Simulation summary

crystal; system; method; remark; energy change of reaction from isolated reactants to adsorbed products [eV]
clean (0001) facet of Ru; reaction Ta(NtBu)(NMe2)3 → Ta(NMe2)3* + NtBu* (Ta(NtBu)(NMe2)3 = (tert-butylimido)tris(dimethylamido)tantalum), cell footprint 1.01 nm²; optB88-vdW//r2SCAN+rVV10; not checked against measurements; -3.16